First-principles data

| crystal | space group | case | method | remark | result |
|---|---|---|---|---|---|
| 4H-silicon carbide | P63mc | P–O defect pair (P_{Si}–O_{i}), 4H polytype, charge 0, spin 1/2, on the hexagonal site of Si, about Cs symmetry, nucleus: Si with 4 C at 1.84 to 1.88 Å, 2.75 Å from the atom with the most spin | PBEsol on HSE06 geometries | this charge is never the stable one; the isotropic part lacks core polarization | ²⁹Si isotropic hyperfine coupling constant -16.3 MHz; b(²⁹Si) (A∥ = a + 2b) -0.70 MHz |
| layered hexagonal (held flat) AlN with Y on 50% of the cation sites | - | stress-free, one quasi-random Al24Y24N48 cell | r2SCAN+rVV10 | not checked against measurements | ΔE vs. wurtzite (B4) 145.1 meV per formula unit |
| amorphous ternary oxide containing indium and zinc in a mole ratio of 1 to 5 | - | O atom (bonded to 4 Zn; 3.05 Å from the defect) at interstitial H (charge -1; as H on metal; nearest metals Zn at 1.6 Å, Zn at 1.7 Å, Zn at 2.7 Å, Zn at 2.8 Å and In at 2.8 Å) | HSE06 on r2SCAN geometries | such values missed their lab check; a learned potential made the glass; usually not the lowest form at this charge | ¹⁷O quadrupole coupling C_Q (eQV_zz/h) 2.38 MHz |
| Mo3Al intermetallic | Pm-3n | Ni-on-Al substitution (Ni_{Al}) | r2SCAN meta-GGA | - | relaxation volume in a 216-site supercell -3.0 Å³; shortest defect–Mo distance 2.73 Å; net atomic charge of the Ni defect atom from Bader analysis -0.57 e |
| clean TiN(100) surface | - | reaction [C6H4N3]* + Ru(EtCp)2 → EtCp* + [C6H4N3]Ru(EtCp)* (Ru(EtCp)2 = bis(ethylcyclopentadienyl)ruthenium) at a full inhibitor layer of benzotriazole (bound by benzotriazole → C6H4N3* + ½ H2; 5.0 per nm²), 1.78 nm² slab cell, gas phase at 10 Pa | transition-state theory on rev-vdW-DF2//r2SCAN+rVV10 | not checked against measurements; a surface atom is drawn up, over an unknown barrier; from a constrained structure, not a true saddle; its electronic state is in doubt; the final products' energy is unknown; with estimated vibrations | log₁₀ of the net reaction rate per surface site (s⁻¹) at 150 °C, side reactions ignored -148.5; log₁₀ of the net reaction rate per surface site (s⁻¹) at 250 °C, side reactions ignored -120.3; log₁₀ of the net reaction rate per surface site (s⁻¹) at 350 °C, side reactions ignored -101.1 |
| amorphous In-Ga-Zn-O (In:Ga:Zn = 2:3:1) | - | H atom (neighbours Ga at 1.63 Å (which has 3 O), In at 2.07 Å (4 O); nearest O at 2.61 and 2.69 Å) at an O vacancy holding one H (charge 0; as H on metal; the missing O was bonded to 1 In and 2 Ga; nearest metals Ga at 1.9 Å, In at 1.9 Å, Ga at 2.1 Å, Ga at 3.1 Å and Ga at 3.6 Å) | LAK on r2SCAN geometries | not checked against measurements; a learned potential made the glass; this form is never the stable one in HSE06 | isotropic part of the ¹H hyperfine tensor 81 MHz; principal value of A(¹H) with the smallest magnitude 68.0 MHz; A_mid(¹H) (hyperfine principal value of intermediate magnitude) 69.0 MHz; ¹H hyperfine interaction along the principal axis of strongest coupling 105 MHz |
| amorphous In-Ga-Zn oxide (In:Ga:Zn = 1:1:2) | - | Zn atom (bonded to 4 O; 3.12 Å from the defect) at an O vacancy (charge 0; the missing O was bonded to 2 In and 1 Ga; nearest metals In at 2.0 Å, In at 2.4 Å, Ga at 2.6 Å, Zn at 3.1 Å and In at 3.8 Å) | r2SCAN meta-GGA | such values missed their lab check; a learned potential made the glass | QCC C_Q for Zn-67 -21.8 MHz; EFG tensor asymmetry 0.74 |
| cubic Y2O3 | Ia-3 | Mg on Y's site, on the 24d site with 6 O neighbours at a mean 2.28 Å | r2SCAN with HSE06 band edges + a polaron self-interaction correction | a charge may not be stable; such peaks were too low in GaN; this method missed its lab check on levels | luminescence peak if a centre of charge 0 captures an electron radiatively 3.21 eV |
| amorphous InGaZnO4 | - | O atom (bonded to 2 In and 1 Zn; 3.53 Å from the defect) at an O vacancy (charge +2; the missing O was bonded to 1 In, 1 Ga and 1 Zn; nearest metals Ga at 2.1 Å, Zn at 2.1 Å, In at 2.5 Å, Ga at 3.0 Å and Zn at 3.4 Å) | r2SCAN meta-GGA | such values missed their lab check; a learned potential made the glass | ¹⁷O quadrupole coupling C_Q (eQV_zz/h) 5.07 MHz; EFG tensor asymmetry 0.75 |
| m-hafnium oxide | - | F-on-O substitution (F_{O}), q = 0, S = 1/2, 3-fold coordinated O site with a mean Hf–O distance of 2.08 Å, approximate C1 symmetry | r2SCAN on HSE06 geometries | - | sum of F atomic spin populations 0.01 electrons; sum of Hf atomic spin populations 0.64 electrons; sum of O atomic spin populations 0.35 electrons |
| P-4m2 Si3Ge containing P_Si substitutional defects at 2.5×10²⁰ cm⁻³ (0.694% of all Si sites) | - | ordered alloy, periodic array of neutral dopants, site beside 4 Si, at the undoped r2SCAN lattice, site symmetry -42m, no spin-orbit coupling | TASK on r2SCAN geometries | not checked against measurements; another form is close in energy, and other methods may prefer it | doping-induced valence band edge shift (aligned at the host cores) -0.016 eV; Bloch character retained by the valence band edge 98 %; phosphorus character of the valence band edge 0.3 %; shift of the conduction band minimum on doping, referenced to the host atomic cores -0.027 eV; band-unfolding weight of the CBM state 100 %; P contribution to the conduction band minimum 0.5 % |
| diamond-cubic germanium | Fd-3m | Sb–vacancy defect pair (Sb_{Ge}–V_{Ge}), μ_tot(q = 0) = 1 μB, μ_tot(q = -1) = 2 μB | DD-r2SCAN | the spin is unsure; depends on the cell's size | (1-/0) acceptor level above the valence band 0.16 eV; (1-/0) acceptor level below the conduction band 0.54 eV |
| aluminum nitride | P63mc | wurtzite, (11-22)[11-2-3] shear, all other stress components relaxed | r2SCAN meta-GGA | - | relative change in shear-plane spacing at 15.8% shear strain 0.5 %; relative change in shear-plane spacing at 17.5% shear strain 0.0 % |
| ring-C5 adsorbed on Ir(111) | - | ring-C5: a ring of bare carbon atoms | optB88-vdW//rev-vdW-DF2 | the same calculation in rev-vdW-DF2 missed its lab check | ΔE_form (ref. CH4(g) and H2(g)) 10.50 eV |
| the aqueous cleavage of the Si-O bond of SiF3-OB(OH)2 (a cluster model of borosilicate glass) by acid hydrolysis with H3O⁺ | - | 3 further explicit waters, etchant at 1 mol/L, associative path | ωB97M-V/SMD//B3LYP-D4 | this method missed its lab check; probably too high, as the hydronium must stay beside the bond | ΔG of the product complex vs. separated reactants (25 °C) 39.4 kJ/mol |
| clean Ru(0001) | - | reaction Ru(PhEt)(Et-chd) → Ru(PhEt)* + Et-chd* (Ru(PhEt)(Et-chd) = (1-ethyl-1,4-cyclohexadiene)(ethylbenzene)ruthenium) at a full inhibitor layer of trimethoxy(propyl)silane (bound by Si(nPr)(OMe)3 → SiC6H15O3* + ½ H2; 1.9 per nm²), simulation cell cross-section 1.57 nm² | r2SCAN+rVV10 | not checked against measurements; a spectator ligand has slipped on or left its metal; the inhibitors move aside, over an unknown barrier | reaction energy from the separated reactants to the adsorbed products 0.24 eV |
| gas-phase dissociation ZrMeF3 → ZrF3 + CH3 | - | - | PBE0-D3(BJ)//ωB97X-D3(BJ) | not checked against measurements | ΔE_diss(0 K) 3.09 eV |
| reaction Mo(PhEt)* → Mo* + PhEt* on Mo(321) | - | PhEt: ethylbenzene | optB88-vdW//rev-vdW-DF2 | this method puts whole depositions too far uphill | surface reaction energy ΔE, each adsorbate in its own cell 0.13 eV |
| gas-phase reaction Ti(NMe2)3(SMe) → Ti(NMe2)3 + SMe | - | - | PBE0-D3(BJ) | not checked against measurements | DH_298 (bond dissociation enthalpy) 321.5 kJ/mol; entropy of reaction at 298 K and 1 bar 165 J/(mol K) |
| AlN, layered hexagonal, buckling suppressed by constraint, Lu dopant on 8.33% of cation sites | - | in-plane lattice fixed to that of wurtzite (0001) at -2% biaxial strain, one Al44Lu4N48 special quasirandom structure | r2SCAN+rVV10 | - | average Bader charge of Al 2.52 e; average Bader charge of Lu 1.89 e; average Bader charge of N -2.47 e |
| adsorbate-free Ge(001)-(2×1) | - | reaction C (adatom) + Ge (top layer) → C (top layer) + Ge (adatom) (an adatom's exchange into the top layer), periodic surface cell, 2.56 nm² | transition-state theory on HSE06-D3(BJ)//r2SCAN+rVV10 | not checked against measurements; its electronic state is in doubt | base-10 logarithm of the rate constant (s⁻¹) at 300 °C, with an intermediate as the initial state 10.3; base-10 logarithm of the rate constant (s⁻¹) at 400 °C, with an intermediate as the initial state 10.7; base-10 logarithm of the rate constant (s⁻¹) at 500 °C, with an intermediate as the initial state 11.0 |
| a shorted capacitor of polar (Pca21) Hf0.5Zr0.5O2 (111) between Ru(0001) electrodes | - | 6 cation planes thick, ordered alloy, hcp Ru strained to fit the film, abrupt single-domain model, polarization counted from cubic fluorite, with 1/4 O added for each outermost cation at its top interface | LDA on r2SCAN+rVV10 geometries | not checked against measurements; such voltages were far off in lab checks, mostly with the wrong sign | built-in voltage Vbi (top minus bottom electron barrier, D = 0) 0.00 V |
| amorphous In-Ga-Zn-O (In:Ga:Zn = 10:1:1) | - | In atom (bonded to 6 O; to 5 O without the defect; 2.72 Å from the defect) at interstitial H (charge +1; as a hydroxyl; nearest metals Zn at 2.2 Å, In at 2.5 Å, In at 2.6 Å, In at 2.7 Å and In at 2.9 Å) | r2SCAN meta-GGA | such values missed their lab check, which had only other elements; a learned potential made the glass | nuclear quadrupole interaction constant C_Q(¹¹⁵In) -156 MHz; EFG tensor asymmetry 0.54 |
| rhodium aluminide | Pm-3m | free-standing (110) nanofilm (thickness 0.63 nm), 3 atomic layers thick, top surface covered by an ordered fluorine overlayer at 8 atoms nm⁻² | r2SCAN meta-GGA | this method missed its lab check on elements' work functions | electron work function W, mean of the top and bottom sides 5.80 eV |
| gaseous BOCl2 | - | name: dichlorooxoboron | ωB97X-D3(BJ) | - | internuclear separation R(B–O) 1.338 Å; center-to-ligand B-Cl separation 1.745 Å; chlorine–boron–chlorine angle 124 degrees; Cl-B-O bond angle 118 degrees |
| amorphous In-Ga-Zn-O (In:Ga:Zn = 1:1:4) | - | O atom (neighbours Ga at 1.89 Å (which has 4 O), Zn at 1.96 Å (4 O), Zn at 2.04 Å (4 O), Zn at 2.09 Å (5 O); 2.46 Å from the defect) at an O vacancy (charge +2; the missing O was bonded to 1 In and 3 Zn; nearest metals Zn at 2.0 Å, Zn at 2.3 Å, In at 2.4 Å, Zn at 2.6 Å and Zn at 3.3 Å) | HSE06 ΔSCF on r2SCAN geometries | not checked against measurements; a learned potential made the glass; without the cell's charged background, about 0.2 eV higher per unit of positive charge | EB(O 1s) − ⟨EB(O 1s, defect-free film)⟩ 0.51 eV |
| C6H4O2²⁻ binding to [Ce(H2O)8]³⁺ in water to give [Ce(C6H4O2)(H2O)7]⁺ with release of H2O | - | ligand, in any protonation state: catecholate | ωB97M-V/SMD//B3LYP-D4 with no outer waters | this method missed its lab check; the method's mean absolute error on like measurements is 8.1 log units | log10 of the stability constant at 25 °C 24.2; standard reaction free energy ΔG° at 25 °C -138.3 kJ/mol |
| CHCCH* dissociation to CHC* and CH* on the silicon-terminated hexagonal MoSi2(10-11) surface | - | - | optB88-vdW//rev-vdW-DF2 | not checked against measurements | surface reaction energy ΔE, each adsorbate in its own cell 0.25 eV |
| S⁺ + N + 2e⁻ channel in the electron ionization of gas-phase NS | - | - | r2SCAN-D4//ωB97X-D3(BJ) | not checked against measurements | thermodynamic threshold energy at 0 K 15.19 eV |
| monolayer PtSe2 on a polar monolayer of CuInP2Se6 | - | √3×√3 on 1×1 cells, rotated by 30°, the polar layer strained to fit, the polar layer's dipole towards PtSe2, which lies on its side with the Cu | HSE06 on r2SCAN+rVV10 geometries | not checked against measurements | calculated band gap Eg 1.94 eV |
| amorphous In-Ga-Zn-O (In:Ga:Zn = 4:2:3) | - | Zn atom (neighbours O at 1.89, 1.97, 2.04 and 2.11 Å; nearest metal Ga at 2.84 Å), non-defective cell, melt-quench realization 5 | LAK ΔSCF on r2SCAN geometries | not checked against measurements; a learned potential made the glass | EB(Zn 2p) − ⟨EB(Zn 2p, defect-free film)⟩ 0.72 eV |
| BPSG (Si28B6P4O75 model, Si:B:P = 14:3:2) | - | reaction B-O + HF → B-F + H-O of one molecule with one B-O bond, single representative site, bond length 1.36 Å, bond angle 127° at the leaving O, nearest neighbors 3 O for the attacked B and 1 B and 1 Si for the leaving O | PBE0-D3(BJ) on r2SCAN+rVV10 geometries | barely checked against measurements; the glass is a bond-switching model; probably about 0.2 eV too low, to judge by coupled cluster on molecules; the attacked bond doesn't fully break | ΔE‡ (relative to the separated gas molecule and glass) 0.97 eV; activation energy relative to the molecule's lowest-energy state next to the bond 1.59 eV |